Calculated properties

1. atomic Cl adsorbed on the clean RuO2(110) surface, coverage 0.85 per nm²: rev-vdW-DF2 (remark: the same calculation in r2SCAN+rVV10 missed its lab check) adsorption energy, negative when adsorption is favourable -3.01 eV, E(adsorbate/surface) − E(surface) − ½E(Cl2) -1.59 eV
2. gas-phase dissociative electron attachment e⁻ + Cu(CNMe) → Cu + CNMe⁻ (as loosely held pieces), CNMe: methyl isocyanide: ωB97M-V//ωB97X-D3(BJ) (remark: not checked against measurements) thermochemical onset at 0 K 0.89 eV
3. amorphous MoO3 surface (4.1 OH nm⁻²) representing the native oxide on Mo relative to the amorphous SiO2 surface (4.1 OH nm⁻²), initial uptake of bis(tert-butylimido)bis(dimethylamido)molybdenum with no inhibitor, precursor at 10 Pa: transition-state theory on optB88-vdW//r2SCAN+rVV10 (no better than guessing on published processes) (remark: r2SCAN+rVV10 missed its lab check on sticking probabilities; first steps on ideal surfaces, not a film's selectivity; one patch of a glass that a learned potential made; the slab has a lower form; this approach missed its lab check on selectivity; uptake on SiO2 may be too high; uptake on oxidised Mo may be too high) log10 of the uptake rate on oxidised Mo over that on SiO2 at 150 °C 0.0, log10 of the uptake rate on oxidised Mo over that on SiO2 at 250 °C 0.0, log10 of the uptake rate on oxidised Mo over that on SiO2 at 350 °C 0.0
4. CH3-precovered Mo(110) (7.1 CH3 per nm²) with adsorbed MoOCl4, 1.12 nm² cell: RPBE//rev-vdW-DF2 (remark: the same calculation in rev-vdW-DF2 missed its lab check on clean surfaces; the layer rearranges into a higher form than its reference, and a lower one may exist; an adsorbed state may be short-lived; it may split as it lands) change in adsorbate binding energy from the clean surface (positive = weakened, negative = strengthened) 3.92 eV
5. TiBr4 adsorbed on the clean Ir(111) surface, coverage 0.98 per nm², intact: r2SCAN+rVV10 shortest Ti(adsorbate)-Ir(surface) bond length 2.35 angstrom, shortest Br(adsorbate)-Ir(surface) bond length 2.53 angstrom, largest change in d(Br–Ti) from the free to the adsorbed molecule 0.276 angstrom
6. splitting of surface-bound CH3NH2 into surface-bound CH3 and NH2 on the Si-terminated (210) face of TiSi (b shortest, a longest): r2SCAN+rVV10//rev-vdW-DF2 (remark: the same calculation in rev-vdW-DF2 missed its lab check) transition-state energy relative to the adsorbed reactant 2.27 eV, Ea,app (from the gas-phase reactant) 0.79 eV
7. substitutional Cl at the S site in a freestanding 2H-WS2 monolayer under a tensile biaxial strain of 2%: DFT-HSE06 (remark: depends on the cell's size; such values missed their lab check) (+1/0) CTL above the VBM 1.27 eV, (+1/0) CTL below the CBM 0.60 eV, Fermi-level position of the +1/0 charge-state transition, with the vacuum level as zero -4.75 eV
8. gas-phase reaction MoCp(CO)2(NO) → MoCp(CO)(NO) + CO: PBE0-D3(BJ) Mo-C bond length to the leaving ligand in the reactant 1.978 angstrom, total WMBO to the leaving ligand 1.01, relaxed force constant of the cleaved bond, before cleavage 271 N/m, q_Bader(LG), reactant (LG = leaving group) -0.29 e, electronic dissociation energy to frozen fragments 250 kJ mol⁻¹
9. cubic Sc3SnC (Pm-3m), r2SCAN structure: r2SCAN + Boltzmann transport with a constant mean free path (remark: this method missed its lab check) apparent carrier concentration from the magnitude of the mean Hall coefficient at 295 K 1.61 ×10²² cm⁻³, Hall mobility per nm of mean free path at 295 K 1.96 cm²/(V s)
10. cubic Cu (Fm-3m), free-standing (111) slab, 3.1 nm thick,, 15 atomic layers, with 9 H atoms/nm² adsorbed in an ordered layer on the top face: DFT-r2SCAN H height above the topmost atom of the film 0.85 angstrom, minimum distance between adsorbed H and its nearest Cu neighbor 1.70 angstrom
11. gaseous AlCl2(OH2), name: aquadichloroaluminium: binary-encounter-Bethe (BEB) theory on Hartree-Fock orbitals with an ωB97M-V threshold (remark: not checked against measurements) total electron ionization (EI) cross-section maximum 11.5 Å², incident electron energy at maximum ionization cross section 68 eV
12. p(2×2) asymmetric-dimer reconstruction of clean Si(100), N atom (bonded to N, and to Si of the surface) of intact adsorbed N2O, coverage 0.85 per nm²: r2SCAN on r2SCAN+rVV10 geometries (remark: at best metastable, as a reacted form is lower) ground-state q_Bader(N) -0.84 e